r²SCAN+rVV10 run on Cu3Pd4Mn in P4/mmm, point defect Ag_Cu (site 2 of 3), 1 out of 12 (remark: not the ground state) finished: density of states within about 0.4 eV of the Fermi level = 0.358 states/eV per atom, spin polarisation near the Fermi level = -0.31 %, net spin moment of the cell = 18.94 μB, largest spin moment on one atom = 4.234 μB
HSE06 run on SnPt4 in C2/c, point defect V_Pt⁰ (11-fold site), 30-atom simulation cell finished: density of states within about 0.4 eV of the Fermi level = 0.441 states/eV per atom
HSEsol run on Al7CuNiPt3 in Amm2, point defect V_Al⁰ (site 3 of 5), 24-atom simulation cell finished: density of states within about 0.4 eV of the Fermi level = 0.362 states/eV per atom
r2SCAN run on InSr2 in P31m, point defect Mg_In (6-fold site), 1 out of 9 finished: density of states within about 0.4 eV of the Fermi level = 0.887 states/eV per atom
PBEsol run on Ti2MnIr2NiAl2 in P-4m2, neutral Mn-on-Ir antisite (site 2 of 2), 32-atom cell finished: density of states within about 0.4 eV of the Fermi level = 0.544 states/eV per atom, spin polarisation near the Fermi level = -20.55 %, net spin moment of the cell = 1.693 μB, largest spin moment on one atom = 1.058 μB
HSE06 run on Cu2La4O in I4/mmm finished: density of states within about 0.4 eV of the Fermi level = 0.684 states/eV per atom
r²SCAN+SOC run on SnIn3Cu4 in Pmm2, point defect V_Cu⁰ (next to 2 Cu, 3 In and 4 Sn), 32-atom simulation cell finished: density of states within about 0.4 eV of the Fermi level = 0.318 states/eV per atom
PBEsol run on SrRhAuGa2 in Cmme, Co substituting for Rh, 1 in 6 finished: density of states within about 0.4 eV of the Fermi level = 0.427 states/eV per atom
r²SCAN+SOC run on Rh3Zn in I4/mmm, Li substituting for Zn, 1 in 8 finished: density of states within about 0.4 eV of the Fermi level = 0.838 states/eV per atom
EV93 run on Ti2Ta2Ru3Cu in R3m, neutral Ta-on-Ru antisite (site 2 of 3), 32-atom cell finished: density of states within about 0.4 eV of the Fermi level = 0.595 states/eV per atom
r²SCAN+D3(BJ) run on HfSnS2Te2 in P3m1, neutral Te-on-Sn antisite (next to 6 Te), 36-atom cell finished: density of states within about 0.4 eV of the Fermi level = 0.277 states/eV per atom
LDA run on MAX-phase GaTa2C finished: density of states within about 0.4 eV of the Fermi level = 0.356 states/eV per atom
PBEsol run on AlMn3B4 in Pmmm, point defect V_Al⁰, 32-atom simulation cell finished: density of states within about 0.4 eV of the Fermi level = 0.535 states/eV per atom, spin polarisation near the Fermi level = 14.96 %, net spin moment of the cell = 7.78 μB, largest spin moment on one atom = 1.483 μB
PBEsol run on VTiSi4 in C2/m, point defect v_Ti⁰, 36-atom simulation cell (remark: doubtful: it relaxed to a cell whose proportions differ from the given one's by over 8%) finished: density of states within about 0.4 eV of the Fermi level = 0.408 states/eV per atom
LDA run on AlNi5Pt6 in C2/m, point defect Ir_Pt (next to 1 Al, 7 Ni and 4 Pt), x_Ir = 8.33% finished: density of states within about 0.4 eV of the Fermi level = 1.454 states/eV per atom, spin polarisation near the Fermi level = -20.76 %, net spin moment of the cell = 6.21 μB, largest spin moment on one atom = 0.515 μB
GAM run on ordered MgZn1.5Cd0.5Hf in Fmmm finished: density of states within about 0.4 eV of the Fermi level = 0.414 states/eV per atom, energy of mixing from MgHfZn2 and MgHfCd2 in the P4/mmm structure = 25.94 meV/atom
SCAN run on nickel monosilicide (NiSi) in Pmmn, point defect Al_Si, x_Al = 12.5% finished: density of states within about 0.4 eV of the Fermi level = 0.202 states/eV per atom
HSE06 run on AlZr4N3 in P63/mmc, point defect S_N (site 1 of 2), 1 out of 18 finished: density of states within about 0.4 eV of the Fermi level = 0.234 states/eV per atom
WC run on ordered Hf0.5Ti0.5N in P63/mmc, point defect Hf_Ti⁰, 32-atom simulation cell finished: density of states within about 0.4 eV of the Fermi level = 0.142 states/eV per atom
HSE06 run on WTaS2Se2, point defect As_Se (next to 1 Ta and 2 W) in a sheet, 1 out of 12 finished: density of states within about 0.4 eV of the Fermi level = 0.307 states/eV per atom
PBEsol run on BaYCu2Ge2 in P-3m1, La substituting for Ba, 1 in 4 finished: density of states within about 0.4 eV of the Fermi level = 0.428 states/eV per atom
r2SCAN run on Sn2GaNb5 in C2/c, point defect V_Sn⁰, 32-atom simulation cell finished: density of states within about 0.4 eV of the Fermi level = 0.632 states/eV per atom
PBEsol run on AuPd in R-3m finished: density of states within about 0.4 eV of the Fermi level = 0.787 states/eV per atom
PBEsol+D3(BJ) run on AuF2 in Cmce, Zn substituting for Au, 1 in 8 finished: density of states within about 0.4 eV of the Fermi level = 0.370 states/eV per atom